Calculated properties

O-vacancy defect near the interface of an amorphous Hf0.5Zr0.5O2 film on amorphous SiO2, distance to interface 1 = 0.3 Å, in a-Hf0.5Zr0.5O2, nearest neighbors 1 × Si, 1 × Zr by r²SCAN (remark: one site in one model; shallow levels aren't counted; a lower structure may be missing) -> energetically favored charge state with the Fermi level at the top of the valence band of amorphous Hf0.5Zr0.5O2 2 e, equilibrium charge state at EF = EC in a-Hf0.5Zr0.5O2 0.00 e
Ruddlesden-Popper Sr3Ti2O7 with 1 Hf for Ti in 2 formula units, stress-free, space group C2 by HSE06 on r²SCAN+rVV10 geometries (remark: not checked against measurements) -> theoretical bandgap 3.54 eV